Simulation summary

Compound & Symmetry & Functional & Result \\
\hline
HfSn$_3$S$_5$Se$_2$Te & P1 & GGA-PBE & D$_{calc}$ 5.111 g cm⁻³; average nearest-neighbor distance ⟨d$_{NN}$⟩ 2.616 Å; a-axis lattice constant 7.540 Å; lattice parameter b 7.609 Å; unit-cell edge length c 7.658 Å; average nearest-neighbor distance around Sn (CN = 6) 2.697 Å \\
ordered Sn$_{0.375}$Si$_{0.125}$Ge$_{0.5}$ & P$\bar{4}$3m & GGA-PBE & D$_{calc}$ 5.044 g cm⁻³; average nearest-neighbor distance ⟨d$_{NN}$⟩ 2.555 Å; a-axis lattice constant 6.056 Å; average nearest-neighbor distance around Sn (CN = 4) 2.671 Å; average nearest-neighbor distance around Si (CN = 4) 2.485 Å \\
InAlPSb & Pmm2 & GGA-PBE & D$_{calc}$ 4.430 g cm⁻³; average nearest-neighbor distance ⟨d$_{NN}$⟩ 2.550 Å; a-axis lattice constant 4.247 Å; lattice parameter b 13.15 Å; unit-cell edge length c 5.930 Å; average nearest-neighbor distance around Sb (CN = 4) 2.780 Å \\
NaLiTa$_2$O$_6$ & R3 & GGA-PBEsol & D$_{calc}$ 7.149 g cm⁻³; average nearest-neighbor distance ⟨d$_{NN}$⟩ 1.992 Å; a-axis lattice constant 5.345 Å; unit-cell edge length c 13.74 Å; average nearest-neighbor distance around Ta (CN = 6) 1.988 Å \\
Ge$_6$Si$_3$C & Cm & LDA & D$_{calc}$ 4.637 g cm⁻³; average nearest-neighbor distance ⟨d$_{NN}$⟩ 2.222 Å; a-axis lattice constant 19.68 Å; lattice parameter b 3.772 Å; unit-cell edge length c 5.331 Å; lattice angle β of the conventional cell 105.6 ° \\
Al$_{2}$GaInO$_{6}$ & No. 146 & GGA-PBEsol & D$_{calc}$ 5.743 g cm⁻³; average nearest-neighbor distance ⟨d$_{NN}$⟩ 1.909 Å; average nearest-neighbor distance around Ga (CN = 6) 2.012 Å; average nearest-neighbor distance around In (CN = 6) 2.180 Å \\
TaNb5N10 & Cm & GGA-PBEsol & D$_{calc}$ 6.446 g cm⁻³; average nearest-neighbor distance ⟨d$_{NN}$⟩ 1.987 Å; a-axis lattice constant 10.23 Å; lattice parameter b 3.869 Å; unit-cell edge length c 10.23 Å; lattice angle β of the conventional cell 90.07 ° \\
Sc2AlGaO6 & R3 & GGA-PBEsol & D$_{calc}$ 4.532 g cm⁻³; average nearest-neighbor distance ⟨d$_{NN}$⟩ 1.957 Å; average nearest-neighbor distance around Ga (CN = 6) 2.038 Å; average nearest-neighbor distance around Al (CN = 6) 1.943 Å \\
Mg$_4$Cd$_2$SSe$_2$Te$_3$ & Cm & GGA-PBE & D$_{calc}$ 4.045 g cm⁻³; average nearest-neighbor distance ⟨d$_{NN}$⟩ 2.637 Å; a-axis lattice constant 16.30 Å; lattice parameter b 4.438 Å; unit-cell edge length c 10.53 Å; lattice angle β of the conventional cell 105.4 ° \\
La$_3$YSc$_4$O$_{12}$ & Pm & GGA-PBEsol & D$_{calc}$ 5.661 g cm⁻³; average nearest-neighbor distance ⟨d$_{NN}$⟩ 2.137 Å; a-axis lattice constant 5.581 Å; lattice parameter b 8.007 Å; unit-cell edge length c 5.759 Å; lattice angle β of the conventional cell 90.03 ° \\
GePb$_2$SiC$_3$Sn & P1 & GGA-PBEsol & D$_{calc}$ 7.790 g cm⁻³; average nearest-neighbor distance ⟨d$_{NN}$⟩ 2.097 Å; a-axis lattice constant 5.263 Å; lattice parameter b 5.278 Å; unit-cell edge length c 6.239 Å; average nearest-neighbor distance around Si (CN = 3) 1.911 Å \\
Ta$_2$NbMoCo$_{12}$ & Imm2 & GGA-PBE & D$_{calc}$ 11.03 g cm⁻³; average nearest-neighbor distance ⟨d$_{NN}$⟩ 2.480 Å; a-axis lattice constant 5.146 Å; lattice parameter b 8.255 Å; unit-cell edge length c 8.914 Å; average nearest-neighbor distance around Nb (CN = 12) 2.589 Å \\
Cs4SnGeI12 & R-3m & r²SCAN & D$_{calc}$ 4.595 g cm⁻³; average nearest-neighbor distance ⟨d$_{NN}$⟩ 3.119 Å; a-axis lattice constant 8.319 Å; unit-cell edge length c 40.63 Å; average I nearest-neighbor distance 2.828 Å \\
Ta$_5$In$_3$ & Im$\bar{3}$m & GGA-PBEsol & D$_{calc}$ 14.03 g cm⁻³; average nearest-neighbor distance ⟨d$_{NN}$⟩ 2.885 Å; a-axis lattice constant 6.662 Å; average nearest-neighbor distance around Ta (CN = 8) 2.885 Å; average nearest-neighbor distance around In (CN = 8) 2.885 Å \\
K$_2$Ba$_3$Sr$_2$Ca & R3m & GGA-PBE & D$_{calc}$ 2.428 g cm⁻³; average nearest-neighbor distance ⟨d$_{NN}$⟩ 4.203 Å; a-axis lattice constant 6.988 Å; unit-cell edge length c 34.23 Å; average nearest-neighbor distance around Sr (CN = 8) 4.280 Å; average nearest-neighbor distance around Ca (CN = 8) 4.235 Å \\
CoCu & P4/mmm & GGA-PBE & D$_{calc}$ 8.799 g cm⁻³; average nearest-neighbor distance ⟨d$_{NN}$⟩ 2.471 Å; average nearest-neighbor distance around Co (CN = 12) 2.541 Å; average nearest-neighbor distance around Cu (CN = 12) 2.541 Å \\